Compound; Symmetry; Case; Functional; Result
Mg3HgTe4; I-42m; carriers: electrons; PBEsol, with HSE06's band energies; "share of electron resistivity from LA and TA phonon scattering (nearest 5%) 0.00 %; electron density-of-states effective mass (HSE06) 0.18 m_e"
BeGeN2; P-4m2; carriers: electrons; PBEsol, with HSE06's band energies; "share of electron resistivity from LA and TA phonon scattering (nearest 5%) 15 %; electron density-of-states effective mass (HSE06) 0.42 m_e"
CuAu-ordered CuAlSe₂; -; carriers: electrons; PBEsol, with HSE06's band energies; "share of electron resistivity from LA and TA phonon scattering (nearest 5%) 5 %; electron density-of-states effective mass (HSE06) 0.17 m_e"
InS; R3m; carriers: electrons; PBEsol, with HSE06's band energies; "share of electron resistivity from LA and TA phonon scattering (nearest 5%) 5 %; electron density-of-states effective mass (HSE06) 0.18 m_e"
chalcopyrite CuAlS2; I-42d; carriers: electrons; PBEsol, with HSE06's band energies; "share of electron resistivity from LA and TA phonon scattering (nearest 5%) 5 %; electron density-of-states effective mass (HSE06) 0.26 m_e"
Hf₂CO₂; P3̄m1; carriers: both; PBEsol, with HSE06's band energies; "share of electron resistivity from LA and TA phonon scattering (nearest 5%) 10 %; electron density-of-states effective mass (HSE06) 0.88 m_e; mobility of holes along the most favourable axis, computed using full matrix elements 110 cm2/V·s; hole mobility perpendicular to the c axis in a tetragonal, trigonal or hexagonal crystal 110 cm2/V·s; c-axis hole mobility (tetragonal, trigonal or hexagonal crystal) 12 cm2/V·s; hole mobility weighted by the density-of-states effective mass to the power 3/2 230 cm2/V·s"
CuCdZnAlTe₄; I4̄; carriers: electrons; PBEsol, with HSE06's band energies; "share of electron resistivity from LA and TA phonon scattering (nearest 5%) 5 %; electron density-of-states effective mass (HSE06) 0.13 m_e"